Formula; Symmetry; Case; Method; Remark; Result
4H-SiC; P63mc; As on Si's site next to Mg on Si's site, 4H polytype, charge +1, spin 1, on the hexagonal site of Si and the quasi-cubic site of Si, about Cs symmetry, nucleus: Si with 4 C at 1.85 to 1.89 Å, 3.77 Å from the atom with the most spin, mean of 2 alike; r2SCAN on HSE06 geometries; -; net spin on the atom (in its Voronoi cell) 0.004 electrons
HfZrO4 (hafnium zirconate); Pc, No. 7; yttrium–fluorine complex (YZr–FO), polar orthorhombic phase, Hf and Zr in alternate (001) planes, charge -1, spin 1/2, on the O site with 1 Hf and 2 Zr at a mean 2.11 Å, about C1 symmetry, nucleus: Zr with 6 O at 2.11 to 2.40 Å and 1 F at 2.19 Å, with the most spin; HSE06; this charge is never the stable one; "net spin on the atom (in its Voronoi cell) 0.474 electrons; net s spin on the atom (in its PAW sphere) 0.042 electrons; net p spin on the atom (in its PAW sphere) -0.001 electrons; net d spin on the atom (in its PAW sphere) 0.363 electrons; net f spin on the atom (in its PAW sphere) 0.001 electrons"
monoclinic hafnium(IV) oxide; P2_1/c, No. 14; tungsten–lanthanum complex (WHf–LaHf), charge +2, spin 1/2, about C1 symmetry, nucleus: Hf with 7 O at 2.01 to 2.56 Å, 2.56 Å from the atom with the most spin; DD-PBE0 on HSE06 geometries; -; net spin on the atom (in its Voronoi cell) -0.013 electrons
Si (elemental silicon); -; tin–gold complex (SnSi–AuSi), charge 0, spin 1/2, about Cs symmetry, nucleus: Sn with 3 Si at 2.54 to 2.55 Å and 1 Au at 2.67 Å, part of the defect, 3.83 Å from the atom with the most spin; r2SCAN on HSE06 geometries; -; net spin on the atom (in its Voronoi cell) 0.005 electrons